Computed values

PBEsol on HSE06 geometries predicts that a germanium–silicon divacancy (Va_Ge–Va_Si) in zinc-blende Si₀.₅Ge₀.₅ (an ordered alloy, charge -3, spin 1/2, about C1 symmetry, nucleus: Si with 4 Ge at 2.41 to 2.45 Å, 5.57 Å from the atom with the most spin) (remark: sensitive to the k-mesh; rough, as it's sensitive to the k-mesh; the isotropic part lacks core polarization) has an isotropic ²⁹Si hyperfine parameter A_iso of -10.5 MHz and a ²⁹Si anisotropic HFCC A_aniso (A∥ = A_iso + 2A_aniso) of -2.15 MHz. ωB97M-V without VV10//ωB97X-D3(BJ) predicts that gaseous Hf(MeCp) (name: (methylcyclopentadienyl)hafnium) (remark: not checked against measurements) has a static isotropic electronic polarizability α_iso of 22.9 Å3. LAK gives interstitial O in a stack of monoclinic HfO2(010) between TiN(001) electrodes with 7.5 more O per nm² (9.9 Å from the electrode's outer plane at interface 2, in the monoclinic HfO2, 9.4×10¹³ per cm²) (remark: one site in one model; a lone defect's would differ; only one void was searched; not checked against measurements) a defect formation energy at the electrode Fermi level, referenced to O₂ molecules of -0.11 eV. rev-vdW-DF2 gives cyclo[C(CH)CHCHCHCH]* + O* → cyclo[C(C)CHCHCHCH]* + OH* on Ir(111) (remark: this method missed its lab check) an activation barrier with respect to the separately adsorbed reactants of 1.34 eV. ωB97X-D3(BJ) gives gaseous GeCl2I (name: dichloroiodogermyl radical) a Ge–Cl distance (center to ligand) of 2.145 angstrom, a r(Ge-I) of 2.488 angstrom, a ∠Cl–Ge–Cl of 107 °, a smallest ∠(Cl–Ge–I) of 109 ° and a maximum bond angle θ(Cl-Ge-I) of 110 °. HSE06 on r2SCAN geometries predicts that a Ga atom (bonded to 4 O; 3.10 Å from the defect) at interstitial H (charge +1; as a hydroxyl; nearest metals Zn at 2.5 Å, Zn at 2.5 Å, In at 2.6 Å, Zn at 2.7 Å and In at 2.7 Å) in amorphous oxide with a metal composition of In:Ga:Zn = 1:1:4 (remark: such values missed their lab check; a learned potential made the glass; includes a lasting rearrangement of the glass) has a ⁷¹Ga C_Q of 10.1 MHz. r2SCAN gives a regular Si-Si bond near the interface of SiO2 on relaxed Si0.25Ge0.75(001) (0.7 Å into the Si0.25Ge0.75 from interface 2, total charge 0, reaction: Si-Si + H2 → Si-H + H-Si) (remark: one path at one site in one model; not checked against measurements) a reaction energy, ΔE of -0.39 eV. harmonic transition-state theory on rev-vdW-DF2 predicts that the reaction CH2C(O)CHC(CH2)O* → CH2C(O)CHC(CH)O* + H* on Rh(211) (remark: this method missed its lab check on barriers) has a log10(k_f/s⁻¹) at 200 °C of 8.1, a log10(k_f/s⁻¹) at 300 °C of 9.0, a log10(k_f/s⁻¹) at 400 °C of 9.6 and a log10(k_rev/s⁻¹) at 300 °C, per site at unit coverages of 7.2. PBEsol gives Ni on Co's site in fluorite-type CoSi2 in Fm-3m (remark: not checked against measurements) a defect relaxation volume of 0.8 Å3, a formation energy sensitivity to equibiaxial tensile strain in the (001) plane, ∂E_form/∂ε of -7 meV/% and a strain derivative of the defect formation energy under uniaxial tension along [100] of -2 meV/%. r2SCAN+rVV10 predicts that butylphosphonic acid adsorbed on amorphous Al₂O₃ with 7.2 OH per 100 Å² of surface (1.11 nm² cell) (remark: not checked against measurements; one patch of a glass that a learned potential made; the slab has a lower form) has an energy of molecular adsorption, with negative values meaning bound of -2.61 eV. r2SCAN+rVV10//rev-vdW-DF2 predicts that adsorbed SiH₄ on a NiSi(111) surface terminated by nickel and silicon and already carrying 1.9 acetylacetonate ligands per square nanometer (1.54 nm² cell, acac: acetylacetonate) (remark: the same calculation in rev-vdW-DF2 missed its lab check on clean surfaces) has an adsorption energy, with more negative values meaning stronger binding of -0.33 eV. ωB97X-D3(BJ) gives the gas-phase reaction CoCp(CO)2 + Si(OH)4 → Co(OSi(OH)3)(CO)2 + CpH (second reactant: a molecular model of a silanol, in a model with no Si-H; surface modeled: silica) (remark: the new group bends back onto the metal, which a surface may not allow) a d(Co–O) of the new bond in the first product of 1.90 angstrom, a Mayer bond index for the Co-O bond formed in the first product of 0.61 and a net atomic charge of Co in the first product by Hirshfeld partitioning of 0.20 e. r2SCAN-D4//ωB97X-D3(BJ) gives the Co–S bond in gas-phase CoS (remark: not checked against measurements) a dissociation energy at 0 K of 3.95 eV. r2SCAN+rVV10 gives bis(cyclopentadienyl)ruthenium adsorbed on a full inhibitor layer of acetic acid (bound by AcOH + OH* → C2H3O2* + H2O; 0.7 per nm²) on methylated a-SiO₂ (SiOCH model) with 2.8 Si-CH₃ and 1.4 OH per nm² (1.45 nm² cell) (remark: one patch of a glass that a learned potential made; the slab may have a lower form) a shortest distance from the molecule's H to the surface's O of 2.51 angstrom, a Ru height of the precursor above the pristine layer's top heavy atom of 1.0 angstrom and a Bader net charge of the adsorbate of 0.01 e. rev-vdW-DF2//r2SCAN+rVV10 predicts that a full inhibitor layer of butanethiol (bound by BuSH + NH2* → C4H9S* + NH3) on Si(100)-(2×1), with one NH2 and one H on each dimer, and every NH2 on the same side of the row (1.18 nm² cell, 3.4 molecules per nm²) (remark: r2SCAN+rVV10 missed its lab check on layers' densities and losses; this layer may not form) has a mean per-molecule reaction energy (ΔE) of -0.59 eV and an energy change on re-adsorption of the most loosely bound inhibitor molecule of -0.51 eV. r2SCAN gives a Sb-for-La substitution (Sb_La) in hexagonal La₂O₃ in P3̄m1, #164 (charge +2, on the O site with 4 La at 2.37 to 2.45 Å) a q_Bader(La) averaged over 2 atoms 4.3 Å from the defect center of 2.10 e and a Bader charge on a single La atom at 5.4 Å from the defect centre of 2.10 e. r2SCAN-D4//ωB97X-D3(BJ) predicts that the unimolecular gas-phase decomposition of Ni(PF₃)₃ to Ni(PF₃)₂ + PF₃ (remark: not checked against measurements) has a dissociation energy at 0 K of 1.76 eV. rev-vdW-DF2//r2SCAN+rVV10 predicts that initially bare Cu(111), after adsorbing 4.6 I per nm² (0.66 nm² cell) (remark: r2SCAN+rVV10 missed its lab check on level shifts) has an electronic work function of 4.77 eV and a work function change upon surface modification of -0.29 eV. r2SCAN predicts that an O atom (bonded to 3 Ga; 2.19 Å from the defect) at interstitial H (charge -1; as H on metal; nearest metals Ga at 1.6 Å, Ga at 1.7 Å, Ga at 2.5 Å, Ga at 2.6 Å and Ga at 3.2 Å) in Ga₂O₃ in the amorphous phase (remark: not checked against measurements; a learned potential made the glass; usually not the lowest form at this charge; without the cell's charged background, about 0.2 eV higher per unit of positive charge; with the core hole its sign may differ) has an initial-state contribution to the O 1s binding energy shift from the average over O atoms in the defect-free film of -0.11 eV and an initial-state O 1s core-level shift (CLS) from the same atom's binding energy in the pristine structure of -0.63 eV. HSE06 gives tetragonal (P42/nmc) HfO2 with C on 6.25% of the cation sites (stress-free, one quasi-random Hf30C2O64 cell) (remark: not checked against measurements; the tetragonal cell is distorted, and is tetragonal only on average) a shortest edge length of the pseudo-cubic unit cell of 5.062 angstrom, an intermediate pseudocubic lattice parameter of 5.094 angstrom and a length of the longest pseudocubic cell edge of 5.203 angstrom. r2SCAN with HSE06 band edges + a polaron self-interaction correction predicts that a Sr-for-Si substitution (Sr_Si) in beta-Si₃N₄ (remark: such peaks were too low in GaN) has a PL peak position for radiative electron capture by the -1 charge state of 2.30 eV. r2SCAN+rVV10 gives the reaction Si-CH3 + HCl → Si-Cl + CH4 of one molecule with one Si-CH3 bond in organosilicate glass (SiCOH) with one methyl group to each Si (modelled as Si22C22O33H66) (at one 1.85 Å bond picked for a low product, with the attacked Si bonded to 2 O and 2 C, and the leaving C to 3 H and 1 Si at angles of 110°, 111° and 112° to the bond, with the molecule beside it, before it reacts) (remark: the glass is a bond-switching model) a Bader charge on Si at the site of attack of 3.05 e, a Bader charge q(C) of the leaving atom of -0.72 e, a QTAIM charge of the molecule's Cl atom of -0.30 e and a Bader charge on the transferred H atom of 0.30 e. HSE06-D3(BJ)//r2SCAN+rVV10 predicts that the ligand transfer F* + Hhfac → hfac* + HF, which hands hfac to a top In atom (originally bonded to 6 F) on InF₃(011̄2) (1.17 nm² cell) (remark: not checked against measurements; the product has a lower form) has a reaction energy ΔE = E(separated products) − E(separated reactants) of 0.54 eV and an E_des(product) of 1.06 eV. LAK gives IrBi₂ in P2₁/c, #14 (r2SCAN structure, axes b < a < c) (remark: without dispersion, so weakly bound layers or chains may lie too far apart; its Fermi surface is small, so slight doping could change this greatly) an average Fermi velocity of 4.03 ×10⁵ m/s. LDA on r2SCAN+rVV10 geometries predicts that a free-standing (010) film of 6 cation layers cut from monoclinic (P21/c) HfO2 (2×1 cell, bare) (remark: not checked against measurements) has an E_surf (mean of both faces) of 1.7 J m-2, an energy with respect to the bulk monoclinic (P21/c) phase of 474.9 meV per cation and an absolute electrostatic potential energy difference between the vacuum regions on either side of the slab of 0.00 eV. rev-vdW-DF2 gives CH₂C(CH₂)CHO* + O* → CH₂C(CH₂)CO* + OH* on Ru(101̄1) (remark: not checked against measurements) a reaction energy with each species adsorbed separately of 0.42 eV. r2SCAN+rVV10 predicts that the reaction Hf* + PEt3(g) → Hf(PEt3)* at a top Hf atom (originally bonded to 6 F) on HfF₄(100) (1.52 nm² cell) (remark: not checked against measurements) has a ΔE_rxn for the ligand-uptake step of -2.05 eV. r2SCAN+rVV10 predicts that the reaction Ru(tmm)(CO)3 → Ru(tmm)(CO)2* + CO (Ru(tmm)(CO)3 = tricarbonyl(trimethylenemethane)ruthenium) at a full inhibitor layer of (dimethylamino)trimethylsilane (bound by SiMe3(NMe2) + H* → SiC3H9* + C2H7N; 3.4 per nm²) on amorphous InGaZnO4 with 6.9 OH per nm² (1.16 nm² cell) (remark: not checked against measurements; a structure isn't fully relaxed; from a constrained structure, not a true saddle; one patch of a glass that a learned potential made; the slab has a lower form) has an E_TS relative to the separated reactants of 3.31 eV, a reaction barrier from the adsorbed state of 3.73 eV and a change in transition-state energy on inhibition, inhibited minus uninhibited, most favourable site on each surface of 2.64 eV. CCSD(T)//PBE0-D3(BJ) predicts that the gas-phase reaction BH2(NiPr2) → BH2 + NiPr2 (remark: not checked against measurements) has a BDE at 298 K of 544.2 kJ/mol. rev-vdW-DF2 gives splitting of molecularly adsorbed P2 into 2 P adatoms on Al/Rh-terminated RhAl(110) a P–P distance at the transition state (breaking bond) of 3.96 angstrom, a ν‡ (magnitude of the imaginary frequency, fixed slab) of 113 1/cm, a Bader charge on the adsorbate in the transition state (net) of -1.60 e and a ΔE_ZPE‡ for the forward reaction of -0.01 eV. r2SCAN on r2SCAN+rVV10 geometries predicts that the reaction Si-Si + HF → Si-F + H-Si of one molecule with one Si-Si bond in a-SiO_x with x = 1.5 (simulation cell: Si₄₄O₆₆) (at one 2.37 Å bond picked for a low product, with the attacked Si bonded to 3 O and 1 Si, and the leaving Si to 2 O and 2 Si at angles of 99°, 109° and 117° to the bond) (remark: barely checked against measurements; the glass is a bond-switching model; other bonds change too; probably about 0.2 eV too low, to judge by coupled cluster on molecules) has an energy of the transition state with respect to the separated reactants (free molecule and glass) of 1.54 eV and a reaction barrier measured from the molecule's most stable state beside the bond of 1.72 eV. r2SCAN-D4//ωB97X-D3(BJ) predicts that the product-side complex in the gas-phase protolytic ligand exchange InF₃ + HI → InF₂I + HF (singlet) (remark: not checked against measurements) has a H − H(separated reactants) at 298 K of -155.3 kJ/mol.